Computed values

According to B2GP-PLYP-D3(BJ)//ωB97X-D3(BJ), the gas-phase dissociative electron attachment e⁻ + GeMe3(NSi2H6) → GeMe3⁻ + NSi2H6 (remark: not checked against measurements) has a reaction threshold energy from thermochemistry at 0 K of 3.14 eV.

At the rev-vdW-DF2 level, an ordered monolayer of the phosphonic acid C4H11O3P (R-PO(OH)2 → RPO3H* + ½ H2, R = butyl) on pristine (111) facet of Cu (packing density 3.64 molecules/nm², 1 per supercell) (remark: this kind of calculation missed its lab check; such tilts were far too large) shows a chain tilt θ_t away from the perpendicular to the surface of 51 degrees.

At the B3LYP-D4/C-PCM level, the second transition state in the aqueous cleavage of the Si-O bond of Si(OH)3-OAl(OH)3⁻ (a cluster model of a silicate of Al) by acid hydrolysis with H3O⁺ (3 further explicit waters, etchant at 1 mol/L, associative path; at this point: 2 H transfers) shows a d(Si–O) for the bond to the leaving group of 1.988 Å and a magnitude of the unstable-mode frequency of 230 cm⁻¹.

According to PW6B95-D3(BJ)//ωB97X-D3(BJ), the post-reactive complex for Ga(C2H5)3 + BH3 → GaH(C2H5)2 + BH2CH2CH3 (ligand exchange, gas phase) (spin multiplicity 1) (remark: not checked against measurements) has an enthalpy relative to the separated reactants at 298 K of -158.8 kJ/mol.